| formula | space group | case | method | remark | result |
|---|---|---|---|---|---|
| amorphous In-Ga-Zn oxide (In:Ga:Zn = 2:1:2) | - | In atom (bonded to 5 O; 3.50 Å from the defect) at an O vacancy holding one H (charge -1; as H on metal; the missing O was bonded to 2 In, 1 Ga and 1 Zn; nearest metals Zn at 1.9 Å, In at 2.0 Å, In at 2.5 Å, Ga at 2.6 Å and Zn at 3.2 Å) | LAK on r2SCAN geometries | such values missed their lab check, which had only other elements; a learned potential made the glass; metals trap two of the electrons, and in HSE06 such forms are almost never as stable as charge +1 | ¹¹⁵In nuclear quadrupole coupling constant (C_Q) 255 MHz |
| gas-phase ion-pair formation e⁻ + RuMeCl3 → RuCl3⁻ + CH3⁺ + e⁻ | - | - | B2GP-PLYP-D3(BJ)//ωB97X-D3(BJ) | not checked against measurements; a ground state's spin is unsure | thermochemical onset at 0 K 8.30 eV |
| bare NiAl(110) | - | reaction aniline → C6H6N* + H* (by C-H scission), 0.92 nm² cell | rev-vdW-DF2//r2SCAN+rVV10 | not checked against measurements | ΔE, separated reactants → adsorbed products -0.46 eV |
| monoclinic ZrO2 | P21/c, monoclinic | Te replacing O (Te_O), O sublattice position coordinated by 3 Zr atoms, mean separation 2.09 Å, total spin magnetization 1 μB (charge state +3), 0 μB (charge state +2), metastable state of the +3 defect | HSE06 | it has rearranged away from the named sites; one charge is never the lowest (negative U); the host also self-traps holes; such values missed their lab check | full width at half maximum of the emission band at 0 K for hole capture at charge +2 0.48 eV |
| antipolar Pbca phase of ZrO2 with 12.5% Si substitution on the cation sublattice | - | no applied stress, one SQS realization with cell contents Zr28Si4O64 | r2SCAN+rVV10 | not checked against measurements | shortest lattice parameter of the pseudocubic cell 5.018 Å; median of the three pseudocubic lattice parameters 5.089 Å; longest cell edge in the pseudocubic setting 5.168 Å |
| rutile SnO2(110) fluorinated to a coverage of 9.3 F atoms/nm² | - | reaction SnCl2* + 2 F* → Sn vacancy + SnF2Cl2(g) at a top Sn atom (originally bonded to 5 O and 1 F), 1.29 nm² surface cell | r2SCAN+rVV10 | not checked against measurements; a state may be metastable; sensitive to the slab's thickness | E_des(etch product) 2.88 eV |
| gas-phase reaction Ru(EtCp)(dmpd) + HF → Ru(EtCp)F + Hdmpd | - | dmpd: 2,4-dimethylpentadienyl | CCSD(T)//PBE0-D3(BJ) | not checked against measurements | ΔH(298 K) of reaction 187.0 kJ/mol |
| a-InGaO (In:Ga = 3:1) | - | In atom (bonded to 5 O; to 7 O without the defect; 3.91 Å from the defect) at an O vacancy holding two H (charge +2; as one H on metal and a hydroxyl; the missing O was bonded to 1 In and 2 Ga; nearest metals In at 1.8 Å, Ga at 1.8 Å, Ga at 2.7 Å, Ga at 2.9 Å and Ga at 3.5 Å) | LAK on r2SCAN geometries | such values missed their lab check, which had only other elements; a learned potential made the glass | ¹¹⁵In nuclear quadrupole coupling constant (C_Q) -219 MHz |